Computed values

Crystal  Symmetry  Theory  Result
Ce2HCl3  C2/m, #12  r2SCAN+U  me* (DOS) 4.6 mₑ; conduction band effective density of states Nc at room temperature 2.4e+20 cm⁻³; energy separation to the next conduction band of the same spin 0.00 eV; hole effective mass mh* 4.4 mₑ; hole density-of-states effective mass 3.7 mₑ; VB effective density of states at room temperature 1.8e+20 cm⁻³
Sb2(PO4)3  R-3, #148  r²SCAN  me* (DOS) 1.3 mₑ; conduction band effective density of states Nc at room temperature 3.9e+19 cm⁻³; energy separation to the next conduction band of the same spin 0.00 eV; energy offset to the CBM of the other spin channel 1.78 eV; hole effective mass mh* 13 mₑ; hole density-of-states effective mass 14 mₑ
Ra2RuF8  C2/m, #12  r²SCAN  me* (DOS) 36 mₑ; conduction band effective density of states Nc at room temperature 5.5e+21 cm⁻³; energy separation to the next conduction band of the same spin 0.01 eV; hole density-of-states effective mass 22 mₑ; VB effective density of states at room temperature 2.6e+21 cm⁻³; ΔE to next VB (same spin) 0.72 eV
RbCrGe2Cl8  P-3, #147  r2SCAN+U+rVV10  me* (DOS) 4.8 mₑ; conduction band effective density of states Nc at room temperature 2.6e+20 cm⁻³; energy separation to the next conduction band of the same spin 0.05 eV; energy offset to the CBM of the other spin channel 0.95 eV; hole effective mass mh* 3.3 mₑ; hole density-of-states effective mass 3.7 mₑ
CsLiZn2Cl6  C2/c, #15  r2SCAN+rVV10  me* (DOS) 0.52 mₑ; conduction band effective density of states Nc at room temperature 9.3e+18 cm⁻³; energy difference between the first and second conduction bands 0.97 eV; hole effective mass mh* 3.2 mₑ; hole density-of-states effective mass 3.5 mₑ; VB effective density of states at room temperature 1.7e+20 cm⁻³
K3Bi2PuS6  C2/m, #12  r2SCAN+rVV10  me* (DOS) 9.4 mₑ; conduction band effective density of states Nc at room temperature 7.3e+20 cm⁻³; energy separation to the next conduction band of the same spin 0.00 eV; hole density-of-states effective mass 21 mₑ; VB effective density of states at room temperature 2.3e+21 cm⁻³; ΔE to next VB (same spin) 0.20 eV
BiGeF5  P1, #1  r²SCAN  me* (DOS) 1.8 mₑ; conduction band effective density of states Nc at room temperature 6.2e+19 cm⁻³; energy difference between the first and second conduction bands 0.19 eV; hole effective mass mh* 5.3 mₑ; hole density-of-states effective mass 5.5 mₑ; VB effective density of states at room temperature 3.2e+20 cm⁻³
FrCeCdSe3  Cmcm, #63  r2SCAN+rVV10  me* (DOS) 24 mₑ; conduction band effective density of states Nc at room temperature 2.9e+21 cm⁻³; energy separation to the next conduction band of the same spin 0.00 eV; hole density-of-states effective mass 29 mₑ; VB effective density of states at room temperature 4e+21 cm⁻³; ΔE to next VB (same spin) 0.00 eV
Ba6BiAs2P  P21/c, #14  r2SCAN+rVV10  me* (DOS) 0.25 mₑ; conduction band effective density of states Nc at room temperature 3.2e+18 cm⁻³; energy difference between the first and second conduction bands 0.57 eV; hole effective mass mh* 2.9 mₑ; hole density-of-states effective mass 3.4 mₑ; VB effective density of states at room temperature 1.6e+20 cm⁻³
LaMo2F11  Ibam, #72  r2SCAN+U  me* (DOS) 4.1 mₑ; conduction band effective density of states Nc at room temperature 2.1e+20 cm⁻³; energy separation to the next conduction band of the same spin 0.21 eV; hole effective mass mh* 13 mₑ; hole density-of-states effective mass 16 mₑ; VB effective density of states at room temperature 1.6e+21 cm⁻³
praseodymium diarsenide  P21/c, #14  r²SCAN  me* (DOS) 0.97 mₑ; conduction band effective density of states Nc at room temperature 2.4e+19 cm⁻³; energy difference between the first and second conduction bands 0.00 eV; hole effective mass mh* 0.38 mₑ; hole density-of-states effective mass 0.71 mₑ; VB effective density of states at room temperature 1.5e+19 cm⁻³
Sr5Ga2F16  Ccce  r²SCAN  me* (DOS) 0.57 mₑ; conduction band effective density of states Nc at room temperature 1.1e+19 cm⁻³; energy difference between the first and second conduction bands 0.51 eV; hole effective mass mh* 24 mₑ; hole density-of-states effective mass 13 mₑ; VB effective density of states at room temperature 1.2e+21 cm⁻³